DFT results

[transition-state theory on r2SCAN-D4//PBE0-D3(BJ)] gas-phase reaction TiCp2Me2 + H2O → TiCpMe2(OH) + CpH (remark: not checked against measurements; the barrier from the reactants' complex may be much higher): log10 of the rate per molecule in s⁻¹ under 100 Pa of the co-reactant (200 °C) = -5.4, log10 of the rate per molecule in s⁻¹ under 100 Pa of the co-reactant (300 °C) = -3.9, log10 of the rate per molecule in s⁻¹ under 100 Pa of the co-reactant (400 °C) = -2.9
[transition-state theory on PBE0-D3(BJ)] gas-phase reaction Ru(EtCp)(dmpd) + H2O → Ru(dmpd)(OH) + EtCpH, dmpd: 2,4-dimethylpentadienyl (remark: not checked against measurements; the saddle lies below the separated products; the barrier from the reactants' complex may be much higher): log10 of the rate per molecule in s⁻¹ under 100 Pa of the co-reactant (200 °C) = -16.1, log10 of the rate per molecule in s⁻¹ under 100 Pa of the co-reactant (300 °C) = -12.9, log10 of the rate per molecule in s⁻¹ under 100 Pa of the co-reactant (400 °C) = -10.7
[transition-state theory on ωB97M-V//PBE0-D3(BJ)] the gas-phase reaction Zr(OMe)4 + H2O → Zr(OH)(OMe)3 + MeOH (remark: not checked against measurements; the saddle lies below the separated products; the reactants first form a complex; the barrier from the reactants' complex may be much higher): log10 of the rate per molecule in s⁻¹ under 100 Pa of the co-reactant (200 °C) = 3.5, log10 of the rate per molecule in s⁻¹ under 100 Pa of the co-reactant (300 °C) = 3.5, log10 of the rate per molecule in s⁻¹ under 100 Pa of the co-reactant (400 °C) = 3.5
[transition-state theory on PBE0-D3(BJ)] gas-phase reaction Ru(Me-amd)3 + H2O → Ru(OH)(Me-amd)2 + HMe-amd, Me-amd: N,N'-dimethylacetamidinato (remark: not checked against measurements; the saddle lies below the separated products; the barrier from the reactants' complex may be much higher): log10 of the rate per molecule in s⁻¹ under 100 Pa of the co-reactant (200 °C) = -1.8, log10 of the rate per molecule in s⁻¹ under 100 Pa of the co-reactant (300 °C) = -0.4, log10 of the rate per molecule in s⁻¹ under 100 Pa of the co-reactant (400 °C) = 0.1
[transition-state theory on ωB97M-V//PBE0-D3(BJ)] gas-phase reaction WF4 + NH3 → WF3(NH2) + HF (remark: not checked against measurements; spin-contaminated; the barrier from the reactants' complex may be much higher): log10 of the rate per molecule in s⁻¹ under 100 Pa of the co-reactant (200 °C) = -3.7, log10 of the rate per molecule in s⁻¹ under 100 Pa of the co-reactant (300 °C) = -2.5, log10 of the rate per molecule in s⁻¹ under 100 Pa of the co-reactant (400 °C) = -1.7
[transition-state theory on CCSD(T)//PBE0-D3(BJ)] gas-phase reaction BiCl3 + H2O → BiCl2(OH) + HCl (remark: not checked against measurements; the saddle lies below the separated products; the barrier from the reactants' complex may be much higher): log10 of the rate per molecule in s⁻¹ under 100 Pa of the co-reactant (200 °C) = -1.6, log10 of the rate per molecule in s⁻¹ under 100 Pa of the co-reactant (300 °C) = -0.8, log10 of the rate per molecule in s⁻¹ under 100 Pa of the co-reactant (400 °C) = -0.3
[transition-state theory on r2SCAN-D4//PBE0-D3(BJ)] gas-phase reaction SnI4 + HF → SnFI3 + HI (remark: not checked against measurements; the barrier from the reactants' complex may be much higher): log10 of the rate per molecule in s⁻¹ under 100 Pa of the co-reactant (200 °C) = -4.2, log10 of the rate per molecule in s⁻¹ under 100 Pa of the co-reactant (300 °C) = -2.9, log10 of the rate per molecule in s⁻¹ under 100 Pa of the co-reactant (400 °C) = -1.9
[transition-state theory on ωB97M-V//PBE0-D3(BJ)] gas-phase reaction Nb(NtBu)(NEt2)3 + NH3 → Nb(NtBu)(NH2)(NEt2)2 + HNEt2 (remark: not checked against measurements; the barrier from the reactants' complex may be much higher): log10 of the rate per molecule in s⁻¹ under 100 Pa of the co-reactant (200 °C) = -2.7, log10 of the rate per molecule in s⁻¹ under 100 Pa of the co-reactant (300 °C) = -2.0, log10 of the rate per molecule in s⁻¹ under 100 Pa of the co-reactant (400 °C) = -1.4
[transition-state theory on ωB97M(2)//PBE0-D3(BJ)] the gas-phase reaction Ti(OMe)4 + H2O → Ti(OH)(OMe)3 + MeOH (remark: not checked against measurements; the saddle lies below the separated products; the barrier from the reactants' complex may be much higher): log10 of the rate per molecule in s⁻¹ under 100 Pa of the co-reactant (200 °C) = 0.4, log10 of the rate per molecule in s⁻¹ under 100 Pa of the co-reactant (300 °C) = 0.7, log10 of the rate per molecule in s⁻¹ under 100 Pa of the co-reactant (400 °C) = 1.0
[transition-state theory on PBE0-D3(BJ)] gas-phase reaction BMe3 + H2O → BMe2(OH) + CH4 (remark: not checked against measurements; the barrier from the reactants' complex may be much higher): log10 of the rate per molecule in s⁻¹ under 100 Pa of the co-reactant (200 °C) = -6.8, log10 of the rate per molecule in s⁻¹ under 100 Pa of the co-reactant (300 °C) = -5.1, log10 of the rate per molecule in s⁻¹ under 100 Pa of the co-reactant (400 °C) = -4.0
[transition-state theory on PBE0-D3(BJ)//ωB97M-V] gas-phase reaction MoO2I2 + H2 → MoO2HI + HI (remark: not checked against measurements): log10 of the rate per molecule in s⁻¹ under 100 Pa of the co-reactant (200 °C) = -10.7, log10 of the rate per molecule in s⁻¹ under 100 Pa of the co-reactant (300 °C) = -8.1, log10 of the rate per molecule in s⁻¹ under 100 Pa of the co-reactant (400 °C) = -6.2
[transition-state theory on r2SCAN-D4//PBE0-D3(BJ)] gas-phase reaction W(NtBu)2(NMe2)2 + H2 → W(NtBu)2H(NMe2) + HNMe2 (remark: not checked against measurements): log10 of the rate per molecule in s⁻¹ under 100 Pa of the co-reactant (200 °C) = -9.7, log10 of the rate per molecule in s⁻¹ under 100 Pa of the co-reactant (300 °C) = -7.4, log10 of the rate per molecule in s⁻¹ under 100 Pa of the co-reactant (400 °C) = -5.7
[transition-state theory on ωB97M-V//PBE0-D3(BJ)] gas-phase reaction Si(NEtMe)4 + HF → SiF(NEtMe)3 + HNEtMe (remark: not checked against measurements; the barrier from the reactants' complex may be much higher): log10 of the rate per molecule in s⁻¹ under 100 Pa of the co-reactant (200 °C) = -2.0, log10 of the rate per molecule in s⁻¹ under 100 Pa of the co-reactant (300 °C) = -1.4, log10 of the rate per molecule in s⁻¹ under 100 Pa of the co-reactant (400 °C) = -0.9
[transition-state theory on ωB97M-V//PBE0-D3(BJ)] gas-phase reaction Zn(OEt)2 + HF → ZnF(OEt) + EtOH (remark: not checked against measurements; the saddle lies below the separated products; the reactants first form a complex; the barrier from the reactants' complex may be much higher): log10 of the rate per molecule in s⁻¹ under 100 Pa of the co-reactant (300 °C) = 6.8, log10 of the rate per molecule in s⁻¹ under 100 Pa of the co-reactant (400 °C) = 6.1
[transition-state theory on ωB97M(2)//PBE0-D3(BJ)] the gas-phase reaction SbF3 + NH3 → SbF2(NH2) + HF (remark: not checked against measurements; the saddle lies below the separated products; the barrier from the reactants' complex may be much higher): log10 of the rate per molecule in s⁻¹ under 100 Pa of the co-reactant (200 °C) = -1.3, log10 of the rate per molecule in s⁻¹ under 100 Pa of the co-reactant (300 °C) = -0.6, log10 of the rate per molecule in s⁻¹ under 100 Pa of the co-reactant (400 °C) = -0.1
[transition-state theory on ωB97M-V//PBE0-D3(BJ)] gas-phase reaction MoCpH(CO)3 + NH3 → MoH(NH2)(CO)3 + CpH (remark: not checked against measurements; the saddle lies below the separated products; the barrier from the reactants' complex may be much higher): log10 of the rate per molecule in s⁻¹ under 100 Pa of the co-reactant (200 °C) = -22.1, log10 of the rate per molecule in s⁻¹ under 100 Pa of the co-reactant (300 °C) = -17.9, log10 of the rate per molecule in s⁻¹ under 100 Pa of the co-reactant (400 °C) = -14.9
[transition-state theory on PBE0-D3(BJ)] gas-phase reaction Ti(OMe)4 + HF → TiF(OMe)3 + MeOH (remark: not checked against measurements; the reactants first form a complex; the barrier from the reactants' complex may be much higher): log10 of the rate per molecule in s⁻¹ under 100 Pa of the co-reactant (200 °C) = 5.1, log10 of the rate per molecule in s⁻¹ under 100 Pa of the co-reactant (300 °C) = 4.7, log10 of the rate per molecule in s⁻¹ under 100 Pa of the co-reactant (400 °C) = 4.5
[transition-state theory on PBE0-D3(BJ)] gas-phase reaction TaCl5 + H2 → TaHCl4 + HCl (remark: not checked against measurements; the saddle lies below the separated products): log10 of the rate per molecule in s⁻¹ under 100 Pa of the co-reactant (200 °C) = -7.5, log10 of the rate per molecule in s⁻¹ under 100 Pa of the co-reactant (300 °C) = -5.4, log10 of the rate per molecule in s⁻¹ under 100 Pa of the co-reactant (400 °C) = -4.0
[transition-state theory on ωB97M-V//PBE0-D3(BJ)] gas-phase reaction GeBr4 + H2O → GeBr3(OH) + HBr (remark: not checked against measurements; the barrier from the reactants' complex may be much higher): log10 of the rate per molecule in s⁻¹ under 100 Pa of the co-reactant (200 °C) = -7.8, log10 of the rate per molecule in s⁻¹ under 100 Pa of the co-reactant (300 °C) = -5.9, log10 of the rate per molecule in s⁻¹ under 100 Pa of the co-reactant (400 °C) = -4.5
[transition-state theory on ωB97M(2)//PBE0-D3(BJ)] gas-phase reaction V(OEt)4 + H2O → V(OH)(OEt)3 + EtOH (remark: not checked against measurements; the saddle lies below the separated products; the barrier from the reactants' complex may be much higher): log10 of the rate per molecule in s⁻¹ under 100 Pa of the co-reactant (200 °C) = -0.9, log10 of the rate per molecule in s⁻¹ under 100 Pa of the co-reactant (300 °C) = -0.5, log10 of the rate per molecule in s⁻¹ under 100 Pa of the co-reactant (400 °C) = -0.2
[transition-state theory on PBE0-D3(BJ)] gas-phase reaction P(NMe2)3 + NH3 → P(NH2)(NMe2)2 + HNMe2 (remark: not checked against measurements; the barrier from the reactants' complex may be much higher): log10 of the rate per molecule in s⁻¹ under 100 Pa of the co-reactant (200 °C) = -18.3, log10 of the rate per molecule in s⁻¹ under 100 Pa of the co-reactant (300 °C) = -14.7, log10 of the rate per molecule in s⁻¹ under 100 Pa of the co-reactant (400 °C) = -12.2
[transition-state theory on r2SCAN-D4//PBE0-D3(BJ)] gas-phase reaction Si(OMe)4 + H2S → Si(OMe)3(SH) + MeOH (remark: not checked against measurements; the barrier from the reactants' complex may be much higher): log10 of the rate per molecule in s⁻¹ under 100 Pa of the co-reactant (200 °C) = -11.1, log10 of the rate per molecule in s⁻¹ under 100 Pa of the co-reactant (300 °C) = -8.8, log10 of the rate per molecule in s⁻¹ under 100 Pa of the co-reactant (400 °C) = -7.2
[transition-state theory on CCSD(T)//PBE0-D3(BJ)] gas-phase reaction RuF3 + SiH4 → RuHF2 + SiH3F (remark: not checked against measurements; the reactants first form a complex; oxidative addition wasn't searched): log10 of the rate per molecule in s⁻¹ under 100 Pa of the co-reactant (300 °C) = 6.3, log10 of the rate per molecule in s⁻¹ under 100 Pa of the co-reactant (400 °C) = 5.8
[transition-state theory on ωB97M(2)//PBE0-D3(BJ)] gas-phase reaction In(iPr-amd) + H2O → In(OH) + HiPr-amd, iPr-amd: N,N'-diisopropylacetamidinato (remark: not checked against measurements; the saddle lies below the separated products; the reactants first form a complex; the barrier from the reactants' complex may be much higher): log10 of the rate per molecule in s⁻¹ under 100 Pa of the co-reactant (200 °C) = 3.2, log10 of the rate per molecule in s⁻¹ under 100 Pa of the co-reactant (300 °C) = 2.9, log10 of the rate per molecule in s⁻¹ under 100 Pa of the co-reactant (400 °C) = 2.7
[transition-state theory on r2SCAN-D4//PBE0-D3(BJ)] the gas-phase reaction Zr(NEtMe)4 + H2O → Zr(NEtMe)3(OH) + HNEtMe (remark: not checked against measurements; the reactants first form a complex; the barrier from the reactants' complex may be much higher): log10 of the rate per molecule in s⁻¹ under 100 Pa of the co-reactant (200 °C) = 5.2, log10 of the rate per molecule in s⁻¹ under 100 Pa of the co-reactant (300 °C) = 4.6, log10 of the rate per molecule in s⁻¹ under 100 Pa of the co-reactant (400 °C) = 4.2
[transition-state theory on ωB97M-V//PBE0-D3(BJ)] gas-phase reaction SiH2Me2 + NH3 → SiH2Me(NH2) + CH4 (remark: not checked against measurements; the barrier from the reactants' complex may be much higher): log10 of the rate per molecule in s⁻¹ under 100 Pa of the co-reactant (200 °C) = -19.9, log10 of the rate per molecule in s⁻¹ under 100 Pa of the co-reactant (300 °C) = -15.9, log10 of the rate per molecule in s⁻¹ under 100 Pa of the co-reactant (400 °C) = -13.0
[transition-state theory on PBE0-D3(BJ)] gas-phase reaction MoCl4(thf)2 + H2 → MoHCl3(thf)2 + HCl, thf: tetrahydrofuran (remark: not checked against measurements; oxidative addition wasn't searched): log10 of the rate per molecule in s⁻¹ under 100 Pa of the co-reactant (200 °C) = -9.8, log10 of the rate per molecule in s⁻¹ under 100 Pa of the co-reactant (300 °C) = -7.4, log10 of the rate per molecule in s⁻¹ under 100 Pa of the co-reactant (400 °C) = -5.7
[transition-state theory on CCSD(T)//PBE0-D3(BJ)] gas-phase reaction Hf(MeCp)2Me(OMe) + HF → Hf(MeCp)2MeF + MeOH (remark: not checked against measurements; the reactants first form a complex; the barrier from the reactants' complex may be much higher): log10 of the rate per molecule in s⁻¹ under 100 Pa of the co-reactant (200 °C) = 3.4, log10 of the rate per molecule in s⁻¹ under 100 Pa of the co-reactant (300 °C) = 3.2, log10 of the rate per molecule in s⁻¹ under 100 Pa of the co-reactant (400 °C) = 3.0
[transition-state theory on r2SCAN-D4//PBE0-D3(BJ)] gas-phase reaction Sr(dmap)2 + H2O → Sr(OH)(dmap) + Hdmap, dmap: 1-dimethylamino-2-propoxo (remark: not checked against measurements; the saddle lies below the separated products; the reactants first form a complex; the barrier from the reactants' complex may be much higher): log10 of the rate per molecule in s⁻¹ under 100 Pa of the co-reactant (200 °C) = 5.1, log10 of the rate per molecule in s⁻¹ under 100 Pa of the co-reactant (300 °C) = 6.0, log10 of the rate per molecule in s⁻¹ under 100 Pa of the co-reactant (400 °C) = 6.6
[transition-state theory on r2SCAN-D4//PBE0-D3(BJ)] gas-phase reaction SiEt4 + H2O → SiEt3(OH) + C2H6 (remark: not checked against measurements; the barrier from the reactants' complex may be much higher): log10 of the rate per molecule in s⁻¹ under 100 Pa of the co-reactant (200 °C) = -18.7, log10 of the rate per molecule in s⁻¹ under 100 Pa of the co-reactant (300 °C) = -14.9, log10 of the rate per molecule in s⁻¹ under 100 Pa of the co-reactant (400 °C) = -12.3
[transition-state theory on PBE0-D3(BJ)] gas-phase reaction Pt(MeCp)Me3 + HF → PtMe3F + MeCpH (remark: not checked against measurements; the saddle lies below the separated products; the barrier from the reactants' complex may be much higher): log10 of the rate per molecule in s⁻¹ under 100 Pa of the co-reactant (200 °C) = -4.7, log10 of the rate per molecule in s⁻¹ under 100 Pa of the co-reactant (300 °C) = -2.5, log10 of the rate per molecule in s⁻¹ under 100 Pa of the co-reactant (400 °C) = -1.8
[transition-state theory on ωB97M(2)//PBE0-D3(BJ)] gas-phase reaction Bi(NMe2)3 + NH3 → Bi(NH2)(NMe2)2 + HNMe2 (remark: not checked against measurements; the barrier from the reactants' complex may be much higher): log10 of the rate per molecule in s⁻¹ under 100 Pa of the co-reactant (200 °C) = -4.4, log10 of the rate per molecule in s⁻¹ under 100 Pa of the co-reactant (300 °C) = -3.1, log10 of the rate per molecule in s⁻¹ under 100 Pa of the co-reactant (400 °C) = -2.2